Calculated properties

## Si at the Σ17 (530)[001] symmetric tilt grain boundary in bcc Mo, substituting for Mo, 1.15 solute atoms per nm²
r2SCAN meta-GGA results
remark: the solute changed the boundary's structure
shortest Si–Mo interatomic distance: 2.45 angstrom
Q_Bader of solute Si: -0.57 e
dilation normal to the GB plane relative to the clean GB: -0.04 angstrom

## Si substituting for Mo at the (112)[1-10] symmetric tilt grain boundary in C11b MoSi2, 2.44 solute atoms per nm²
r2SCAN meta-GGA results
shortest Si–Mo interatomic distance: 2.41 angstrom
minimum Si-Si distance: 2.46 angstrom
dilation normal to the GB plane relative to the clean GB: 0.18 angstrom